Simulation summary

Within HSE06, tetragonal Sr₂CuZnO₄ (space group P4/mmm, No. 123) (-1% biaxial strain parallel to (001)) is found to have a volume of 15.8 A^3/atom.

monoclinic Zr₁₀AgAu (space group C2/m, No. 12) was studied in PBEsol, where its volume equals 21.0 A^3/atom.

tetragonal ScCoFeGe₂ (space group I4̄m2, No. 119) was studied in r²SCAN+rVV10, where its volume equals 14.5 A^3/atom.

Within SevenNet-0 (machine-learned potential), monoclinic Nb₂Mo₂CN₃ (space group P2/m, No. 10) is found to have a volume of 10.8 A^3/atom.